Calculated properties

compound  symmetry  system  theory  result
rutile NbO2 (001)  -  outermost layer NbO2, subsurface NbO2  DFT (r2SCAN)  Nb surface-atom displacement along the outward normal, referenced to the slab center -0.29 angstrom; O surface-atom displacement along the outward normal, referenced to the slab center 0.02 angstrom
Bi2SbTe3Y6 (100)  C2/m  outermost layer Y2BiTe, subsurface Y2SbTe  r2SCAN+rVV10  Y surface-atom displacement along the outward normal, referenced to the slab center -0.20 angstrom; Bi surface-atom displacement along the outward normal, referenced to the slab center 0.29 angstrom; Te surface-atom displacement along the outward normal, referenced to the slab center 0.14 angstrom
Ag2Sr (011)  Imma  outermost layer Ag, subsurface SrAg  DFT (r2SCAN)  Ag surface-atom displacement along the outward normal, referenced to the slab center -0.23 angstrom
O9Si3SrTi (0001)  P-6c2  outermost layer half a layer of SrTi, subsurface 3 O  DFT (r2SCAN)  Ti surface-atom displacement along the outward normal, referenced to the slab center -0.48 angstrom; Sr surface-atom displacement along the outward normal, referenced to the slab center -0.08 angstrom
BaTeS3  Pnma  (001) surface, ending in S over Ba  r2SCAN+rVV10  S surface-atom displacement along the outward normal, referenced to the slab center 0.04 angstrom
MnO6Sr2W (010)  P21/c  outermost layer O, subsurface O  r2SCAN+U  O surface-atom displacement along the outward normal, referenced to the slab center -0.20 angstrom
MnRh2Sb (101)  I4/mmm  outermost layer half a layer of Sb, subsurface Rh  DFT (r2SCAN)  Sb surface-atom displacement along the outward normal, referenced to the slab center -0.04 angstrom
SrRhGeN  P4/nmm  (101) surface, ending in Sr over Rh  DFT (r2SCAN)  Sr surface-atom displacement along the outward normal, referenced to the slab center -0.39 angstrom
As2Ba2Mn2O (001)  C2/m  outermost layer Ba, subsurface As  DFT (r2SCAN)  Ba surface-atom displacement along the outward normal, referenced to the slab center -0.12 angstrom
CsCl-type MgSc (111)  -  outermost layer half a layer of Mg, subsurface Sc  DFT (r2SCAN)  Mg surface-atom displacement along the outward normal, referenced to the slab center -0.20 angstrom
BiInO2 (0001)  P63/mmc  outermost layer half a layer of Bi, subsurface O  DFT (r2SCAN)  Bi surface-atom displacement along the outward normal, referenced to the slab center -0.22 angstrom
delta-NTa (331)  -  outermost layer half a layer of Ta, subsurface N  DFT (r2SCAN)  Ta surface-atom displacement along the outward normal, referenced to the slab center -0.33 angstrom